{"formula": "Ac₄Be₃O₉", "sg": "R3", "xc": "DFT-r2SCAN", "shear modulus [GPa]": 53, "Young's modulus [GPa]": 139}
{"formula": "CsRbTeCl₂F₄", "sg": "P1̄", "xc": "DFT-r2SCAN", "shear modulus [GPa]": 5, "Young's modulus [GPa]": 12}
{"formula": "Nd₄Si₂O₇Se₃", "sg": "I4₁/amd", "xc": "DFT-r2SCAN", "energy of formation [eV per atom]": -3.09}
{"formula": "GeSi₂O₆", "sg": "C2/c", "xc": "DFT-r2SCAN", "depth of the self-trapped electron's level [eV]": 3.16, "electron self-trapping energy [eV]": 0.81}